Calculated properties

Crystal, Space group, System, Functional, Remark, (+1/0) donor level above the valence band [eV], (+1/0) donor level below the conduction band [eV]
monoclinic CdSiAsP, Cc, cadmium-site terbium (TbCd), r2SCAN with HSE06 band edges, 4f levels left out, 1.70, 0.12